| crystal | system | theory | remark | result |
|---|---|---|---|---|
| Si(100)-(2×1) slab fully H-capped at the dimers, one H per dimer atom | etch step H(g) → H (on its neighbour Si), with the surface's Si-Si parted (the first reaction of H• near the Si-Si back bond of (*Si)2(*SiH)SiH), 1.18 nm² surface cell | r2SCAN+rVV10 | - | zero-point correction to the reaction energy (from the separated reactants to the product) 0.18 eV |
| Si₀.₅Ge₀.₅(100)(2×1) with one H per dimer atom | etch step Cl2(g) → Cl (on a further Si) + Cl (on a further Si), with the surface's Ge-Si and Ge-Si parted (the first reaction of Cl2 near the Ge-Ge back bond of (*Ge)2(*SiH)GeH), 1.22 nm² surface cell | r2SCAN+rVV10 | one random arrangement of the alloy; the path was followed in a higher electronic state | zero-point correction to the reaction energy (from the separated reactants to the product) 0.03 eV |
| stepped 4H-SiC(0001) surface with bilayer steps, H-terminated except at the reaction site | reaction BH2* → BH* + H* (decomposition of an adsorbed fragment; the group's H moves to a surface C atom that is two bonds from its site) at two neighbouring atoms of a step's edge (C-BH2 and bare C), 2.62 nm² surface cell | r2SCAN+rVV10 | other bonds change too | zero-point correction to the reaction energy 0.09 eV |